Calculated properties

- β-(In<sub>x</sub>Ga<sub>1−x</sub>)<sub>2</sub>O<sub>3</sub> (x = 0.125)/β-AlIn<sub>x</sub>Ga<sub>1−x</sub>O<sub>3</sub> (x = 0.25) interface grown on β-Ga<sub>2</sub>O<sub>3</sub>(−201): a dielectric-dependent hybrid with spin–orbit coupling (remark: this method failed a lab check: barrier for holes) valence band offset ΔE<sub>v</sub> (positive if lower in β-AlIn<sub>0.25</sub>Ga<sub>0.75</sub>O<sub>3</sub>) 0.215 eV
- lead selenide (100) (Fm-3m)/magnesium oxide (100) (Fm-3m) interface: r²SCAN+rVV10 interfacial work of separation 0.48 J m-2, shortest distance across the interface 3.12 Å, interfacial dipole shift -0.12 eV
- gallium oxide (100) (C2/m)/zinc silicon arsenide (101) (I-42d): r²SCAN+rVV10 with HSE06 band edges valence band offset ΔE<sub>v</sub> (positive if lower in ZnSiAs<sub>2</sub>) -2.80 eV, conduction band offset ΔE<sub>c</sub> (positive if lower in ZnSiAs<sub>2</sub>) -0.33 eV
- hafnium monosilicide (001) (Pnma)/BaB<sub>2</sub>Se<sub>6</sub>(001) (Cmce): r²SCAN+rVV10 with HSE06 band edges (remark: this method failed a lab check: a barrier's change between two metals on one substrate) Schottky barrier Φ<sub>n</sub> 1.12 eV, Schottky barrier Φ<sub>p</sub> 1.47 eV
- yttrium indium oxide/YGaO<sub>3</sub> interface grown on SrTiO<sub>3</sub>(001): a dielectric-dependent hybrid with spin–orbit coupling (remark: this method failed a lab check: barrier for electrons) conduction band offset ΔE<sub>c</sub> (positive if lower in YInO<sub>3</sub>) 0.648 eV
- yttrium orthosilicate (20-1) (C2/c)/BaAl<sub>2</sub>Te<sub>4</sub>(100) (P4/nbm): r²SCAN+rVV10 with HSE06 band edges valence band offset ΔE<sub>v</sub> (positive if lower in BaAl<sub>2</sub>Te<sub>4</sub>) -2.39 eV, conduction band offset ΔE<sub>c</sub> (positive if lower in BaAl<sub>2</sub>Te<sub>4</sub>) 2.16 eV
- H-terminated diamond(001)/TiGa<sub>3</sub> interface: r²SCAN with HSE06 band edges (remark: this method failed its lab check) Schottky barrier Φ<sub>n</sub> 4.89 eV, Schottky barrier Φ<sub>p</sub> 0.41 eV
- molybdenum ditelluride (001) (P2<sub>1</sub>/m)/zirconium silicate (100) (I4<sub>1</sub>/amd): r²SCAN+rVV10 with HSE06 band edges (remark: this method failed a lab check: a barrier's change between two metals on one substrate) Schottky barrier Φ<sub>n</sub> 2.20 eV, Schottky barrier Φ<sub>p</sub> 4.29 eV
- Pt<sub>2</sub>Ge(10-10) (P-62m)/Ca<sub>3</sub>PN(110) (Pm-3m): r²SCAN+rVV10 with HSE06 band edges (remark: this method failed a lab check: a barrier's change between two metals on one substrate) Schottky barrier Φ<sub>n</sub> 1.36 eV, Schottky barrier Φ<sub>p</sub> 0.25 eV
- Hf<sub>3</sub>Te<sub>2</sub>(001) (I4/mmm)/zinc selenide (100) (F-43m): r²SCAN+rVV10 with HSE06 band edges (remark: this method failed a lab check: a barrier's change between two metals on one substrate) Schottky barrier Φ<sub>n</sub> 1.29 eV, Schottky barrier Φ<sub>p</sub> 1.05 eV
- VRh<sub>3</sub>(110) (Pm-3m)/bismuth selenide (0001) (R-3m): r²SCAN+rVV10 with HSE06 band edges (remark: this method failed a lab check: a barrier's change between two metals on one substrate) Schottky barrier Φ<sub>p</sub> 0.76 eV
- 4H-SiC/a-Si<sub>0.6</sub>Lu<sub>0.4</sub>O<sub>1.8</sub> interface: r²SCAN with hybrid band edges (remark: a learned potential made the glass) hole tunneling barrier 2.798 eV
- gallium arsenide (001)/Zr<sub>5</sub>Ge<sub>3</sub> interface: r²SCAN interfacial energy σ 0.11 J m-2
- SiGe(110)/palladium hydride interface: r²SCAN interfacial energy σ -0.83 J m-2
- gold(001) bonded to tellurium dioxide (100) (paratellurite type): r²SCAN+rVV10 with HSE06 band edges Schottky barrier Φ<sub>n</sub> 2.05 eV
- Ca(111) on Ti-ended Ti2AlC(0001) (211 MAX structure): r²SCAN+rVV10 interfacial work of separation 2.17 J m-2, work of adhesion (limited to the metal's work of cohesion) 1.12 J m-2, equilibrium wetting angle θ<sub>eq</sub> 0 °, separation between the metal and substrate slabs 2.90 Å
- CaGe on SiGe(001): r²SCAN interfacial energy σ 0.65 J m-2
- barium telluride (100) (Fm-3m)/Zn<sub>3</sub>Mo<sub>2</sub>O<sub>9</sub>(10-2) (P2<sub>1</sub>/m) interface: r²SCAN+rVV10 interfacial work of separation 0.56 J m-2, shortest distance across the interface 2.59 Å, interfacial dipole shift -1.00 eV
- gadolinium vanadate (110) (I4<sub>1</sub>/amd)/lanthanum disilicate (001) (P2<sub>1</sub>/c) interface: r²SCAN+rVV10 interfacial work of separation 0.88 J m-2, shortest distance across the interface 2.20 Å, interfacial dipole shift 0.21 eV
- Pt3Si on AlN(000-1): r²SCAN with HSE06 band edges (remark: this method failed its lab check) Schottky barrier Φ<sub>n</sub> 3.06 eV, Schottky barrier Φ<sub>p</sub> 2.55 eV
- zinc selenide (100) (F-43m)/InGaP<sub>2</sub>(001) (P-4m2) [zincblende (100)], fit 4: r²SCAN+rVV10 with HSE06 band edges (remark: not checked against measurements) valence band offset ΔE<sub>v</sub> (positive if lower in InGaP<sub>2</sub>) -0.13 eV, conduction band offset ΔE<sub>c</sub> (positive if lower in InGaP<sub>2</sub>) 0.43 eV
- niobium monoxide (100) (Pm-3m)/zinc orthostannate (001) (Imma) [spinel (100)]: r²SCAN+rVV10 with HSE06 band edges (remark: this method failed a lab check: a barrier's change between two metals on one substrate) Schottky barrier Φ<sub>n</sub> -0.58 eV, Schottky barrier Φ<sub>p</sub> 3.39 eV
- ThCu<sub>2</sub>P<sub>2</sub>(0001) (P-3m1)/Hf<sub>2</sub>N<sub>2</sub>S(0001) (P-3m1): r²SCAN+rVV10 with HSE06 band edges valence band offset ΔE<sub>v</sub> (positive if lower in Hf<sub>2</sub>N<sub>2</sub>S) 1.25 eV, conduction band offset ΔE<sub>c</sub> (positive if lower in Hf<sub>2</sub>N<sub>2</sub>S) -0.15 eV
- germanium(001)/ZrBi interface: r²SCAN interfacial energy σ 0.77 J m-2
- FeMo electrode on a-ZrO<sub>2</sub>: r²SCAN (remark: a learned potential made the glass) work function of the separated electrode 4.119 eV, unrelaxed work of separation 3.116 J m-2
- 3C-SiC(110)/ZrRu<sub>2</sub> interface: r²SCAN with HSE06 band edges (remark: this method failed its lab check) Schottky barrier Φ<sub>n</sub> 0.19 eV, Schottky barrier Φ<sub>p</sub> 2.03 eV
- Im-3m V(110) on Pnma Ca2Ge(011): r²SCAN+rVV10 (remark: this method failed a lab check: work of separation) interfacial work of separation 2.08 J m-2
- dinickel boride (110) (I4/mcm)/indium bismuthide (001) (P4/nmm) interface: r²SCAN+rVV10 interfacial work of separation 2.67 J m-2, shortest distance across the interface 2.56 Å, work function difference (Ni<sub>2</sub>B minus InBi) 0.32 eV
- Si<sub>3</sub>Ge(110) (P-4m2) [diamond structure (100)]/zirconia(001) (P4<sub>2</sub>/nmc): r²SCAN+rVV10 with HSE06 band edges valence band offset ΔE<sub>v</sub> (positive if lower in ZrO<sub>2</sub>) 4.44 eV, conduction band offset ΔE<sub>c</sub> (positive if lower in ZrO<sub>2</sub>) -0.43 eV [experiment: the interface of Si0.75Ge0.25 with ZrO2: valence band offset = 3.13 eV (in size, XPS), conduction band offset = 1.76 eV (in size, XPS)]
- platinum ditelluride (0001) (P-3m1)/molybdenum disulfide (0001) (R3m): r²SCAN+rVV10 with HSE06 band edges (remark: this method failed a lab check: a barrier's change between two metals on one substrate) Schottky barrier Φ<sub>n</sub> 0.42 eV, Schottky barrier Φ<sub>p</sub> 0.99 eV
- Mg incorporated on Ge or Si sites at the boundary between the Si<sub>0.75</sub>Ge<sub>0.25</sub> layer and the underlying Si(110), 1.19×10¹⁴ per cm²: r²SCAN (remark: another sort of site lies lower; the alloy is an ordered stand-in) energy change on moving the impurity from the main interface site to a substitutional site in the silicon interior 0.20 eV, interstitial energy in the silicon interior with respect to the main interface site -0.03 eV, ΔE vs. main interface site (Si site, atomic layer 5 of Si) 0.20 eV, solute energy relative to the main interface site (Si site, third atomic layer on the Si side) 0.18 eV, energy change on moving from the main interface site to an interstitial site in the interface -0.02 eV, site energy w.r.t. the main interface site (substitutional, 1st Si atomic layer) 0.03 eV
- gallium arsenide/a-In<sub>0.6</sub>Y<sub>0.4</sub>O<sub>0.91</sub>N<sub>0.39</sub> interface: dielectric-dependent PBE0 (remark: a learned potential made the glass; this method failed its lab check) calculated dielectric film band gap (E<sub>g</sub>) 2.234 eV